{"compound": "CoSi4", "space_group": "No. 139", "system": "Pd substituting for Co (Pd_Co), 1 of 5 replaced", "method": "r2SCAN+rVV10", "substitution energy [eV]": 1.38}
{"compound": "InGa3P3As", "space_group": "No. 160", "system": "Si substituting for As (Si_As), 1 of 4 replaced", "method": "MACE-MPA-0 (machine-learned potential)", "substitution energy [eV]": 1.06}
{"compound": "Mg3Nb6O11", "space_group": "No. 164", "system": "As substituting for Mg (As_Mg) (4-fold site), 1 of 6 replaced", "method": "WC", "remark": "doubtful: it includes the strain energy of another functional's geometry", "substitution energy [eV]": 5.92}
{"compound": "TaNbMoCr", "space_group": "F-43m", "system": "W substituting for Mo, 1 in 8", "method": "MS-PBEl", "remark": "doubtful: it includes the strain energy of another functional's geometry", "substitution energy [eV]": 0.18}
{"compound": "WSi5C6", "space_group": "P2", "system": "B substituting for C (next to 3 Si and 1 W), 1 in 12", "method": "HSE06", "substitution energy [eV]": 0.06}
{"compound": "A15 Mo3Ge", "system": "Fe substituting for Ge (Fe_Ge), 1 of 8 replaced", "method": "r²SCAN", "remark": "doubtful", "substitution energy [eV]": 0.87}
{"compound": "kesterite CZTSe", "space_group": "No. 82", "system": "Nb substituting for Cu (Nb_Cu) (site 1 of 2), 1 of 10 replaced", "method": "PBEsol", "substitution energy [eV]": 1.29}
{"compound": "HfPd3Te7Se", "space_group": "P3m1", "system": "S substituting for Te (site 2 of 7), 1 in 21", "method": "PET-OMAD-S (machine-learned potential)", "remark": "doubtful: it includes the strain energy of another functional's geometry", "substitution energy [eV]": 0.15}
{"compound": "Fr2LaAgBr6", "space_group": "No. 225", "system": "Se substituting for Br (Se_Br), 1 of 18 replaced", "method": "PBEsol", "substitution energy [eV]": 2.49}
{"compound": "tellurium dioxide (TeO2)", "space_group": "No. 46", "system": "N substituting for O (N_O) (site 2 of 3), 1 of 32 replaced", "method": "PBEsol", "substitution energy [eV]": 4.20}
{"compound": "ScSbO4", "space_group": "I41md", "system": "Ge substituting for Sb, 1 in 4", "method": "AM05", "remark": "doubtful: it includes the strain energy of another functional's geometry", "substitution energy [eV]": 1.60}
{"compound": "AuNi5Te8", "space_group": "No. 119", "system": "Pt substituting for Ni (Pt_Ni) (4-fold site), 1 of 10 replaced", "method": "LDA", "remark": "doubtful: it includes the strain energy of another functional's geometry", "substitution energy [eV]": -0.24}
{"compound": "triclinic CaGe2O5", "system": "C substituting for O (C_O) (site 1 of 5), 1 of 20 replaced", "method": "r2SCAN+D3(BJ)", "substitution energy [eV]": 7.62}
{"compound": "UCrC2", "space_group": "No. 62", "system": "B substituting for C (B_C) (6-fold site), 1 of 16 replaced", "method": "r2SCAN+rVV10", "substitution energy [eV]": 0.90}
{"compound": "TaVMo6", "space_group": "No. 123", "system": "Sc substituting for Ta (Sc_Ta), 1 of 4 replaced", "method": "MACE-MPA-0 (machine-learned potential)", "substitution energy [eV]": 0.72}
{"compound": "CuSbSe", "space_group": "No. 198", "system": "Sn substituting for Sb (Sn_Sb), 1 of 8 replaced", "method": "r²SCAN", "substitution energy [eV]": -0.47}
{"compound": "Pb2SnSTe2", "space_group": "No. 164", "system": "N substituting for S (N_S), 1 of 4 replaced", "method": "HSE06", "remark": "doubtful: it includes the strain energy of another functional's geometry", "substitution energy [eV]": 3.64}
{"compound": "La2PdAu3Ge4", "space_group": "No. 21", "system": "Cu substituting for Au (Cu_Au) (4-fold site), 1 of 9 replaced", "method": "PET-OMAD-S (machine-learned potential)", "substitution energy [eV]": 0.23}
{"compound": "Zn3SSeTe", "space_group": "No. 6", "system": "Bi substituting for Te (Bi_Te) (site 1 of 2), 1 of 4 replaced", "method": "WC", "remark": "doubtful: it includes the strain energy of another functional's geometry", "substitution energy [eV]": 1.77}
{"compound": "Sc2Ir2O7", "space_group": "No. 227", "system": "vanadium substituting for Ir, 1 of 8 replaced", "method": "r2SCAN+rVV10", "remark": "doubtful: it includes the strain energy of another functional's geometry", "substitution energy [eV]": -5.53}
{"compound": "Zn7S4Se3", "space_group": "R3m", "system": "Te substituting for Se (site 1 of 3), 1 in 9", "method": "PBEsol", "substitution energy [eV]": 0.86}
{"compound": "zinc aluminum telluride (ZnAl2Te4)", "space_group": "No. 111", "system": "Ga substituting for Al (Ga_Al), 1 of 8 replaced", "method": "vdW-DF-cx", "remark": "doubtful: it includes the strain energy of another functional's geometry", "substitution energy [eV]": 0.34}
{"compound": "Ca2Pt4ZnSi3", "space_group": "No. 115", "system": "Ag substituting for Pt (Ag_Pt) (site 2 of 3), 1 of 16 replaced", "method": "PBEsol", "substitution energy [eV]": 1.52}
{"compound": "Pd9Au2Zn", "space_group": "P4/mmm", "system": "Cu substituting for Pd (site 1 of 4), 1 in 18", "method": "PET-OMat-S (machine-learned potential)", "substitution energy [eV]": -0.16}
{"compound": "K2BC3N3", "space_group": "Fdd2", "system": "P substituting for N (5-fold site), 1 in 12", "method": "PBEsol", "substitution energy [eV]": 2.13}
{"compound": "Sc5TeSe5", "space_group": "P-1", "system": "Br substituting for Se (site 3 of 3), 1 in 15", "method": "optB88-vdW", "remark": "doubtful: it includes the strain energy of another functional's geometry", "substitution energy [eV]": 0.46}
{"compound": "Pt2NiAl3", "space_group": "No. 115", "system": "Zn substituting for Pt (Zn_Pt), 1 of 8 replaced", "method": "HSE06", "remark": "doubtful: it includes the strain energy of another functional's geometry", "substitution energy [eV]": 2.55}
{"compound": "MgZnGaAl2", "space_group": "No. 107", "system": "Pb substituting for Mg (Pb_Mg), 1 of 5 replaced", "method": "LDA", "remark": "doubtful: it includes the strain energy of another functional's geometry", "substitution energy [eV]": 0.71}
{"compound": "CaPtPdIn", "space_group": "No. 216", "system": "Hf substituting for Ca (Hf_Ca), 1 of 8 replaced", "method": "MACE-MPA-0 (machine-learned potential)", "substitution energy [eV]": -1.01}
{"compound": "ordered In0.5Ga0.5N", "space_group": "No. 8", "system": "Ge substituting for In (Ge_In) (site 2 of 4), 1 of 8 replaced", "method": "r²SCAN", "substitution energy [eV]": 0.69}
{"compound": "Mn3Ge", "space_group": "No. 221", "system": "Au substituting for Ge (Au_Ge), 1 of 8 replaced", "method": "r²SCAN", "remark": "doubtful", "substitution energy [eV]": 0.18}
{"compound": "n = 2 Ruddlesden–Popper Sr3Ti2O7", "system": "Bi substituting for Sr (Bi_Sr) (12-fold site), 1 of 6 replaced", "method": "MACE-MPA-0 (machine-learned potential)", "substitution energy [eV]": 4.82}